Calculated properties

| compound | space group | case | functional | remark | highest-frequency Γ mode without LO–TO splitting [1/cm] |
|---|---|---|---|---|---|
| HfPt4 | I4/m | - | DFT (r2SCAN) | without LO-TO splitting | 145 |
| MgCd5STe5 | P3m1, no. 156 | - | DFT (r2SCAN) | without LO-TO splitting | 280 |
| W3NbSi8 | Pmmm, no. 47 | - | DFT (PBEsol) | without LO-TO splitting | 438 |
| ZnPdSrBa | R3m, no. 160 | - | DFT (PBEsol) | without LO-TO splitting | 178 |
| Ti3NbSi2Ge2 | Pm, no. 6 | - | DFT (PBEsol) | without LO-TO splitting | 394 |
| ordered Ga0.5Al0.5P0.75Sb0.25 | C2, no. 5 | at p = 3 GPa | hybrid DFT (HSE06) | without LO-TO splitting | 460 |
| ordered W0.5Mo0.5Pt2 | P4/mmm, no. 123 | +1.6% axial strain in the [001] direction | EAM (force field) | without LO-TO splitting | 180 |
| NbCo3Al2 | P4/mmm | - | hybrid DFT (HSE06) | without LO-TO splitting | 396 |
| ZrTiMn4 | F-43m | - | PET-OMat-S (machine-learned potential) | without LO-TO splitting | 334 |
| Ga2NbTi | P4/mmm, no. 123 | - | DFT (PBEsol) | without LO-TO splitting | 299 |
| F | P63/m, no. 176 | at p = 2 GPa | rVV10 | without LO-TO splitting | 944 |
| SnCdSSe | P-6m2, no. 187 | in the CdPbSSe lattice | rev-vdW-DF2 | without LO-TO splitting | 207 |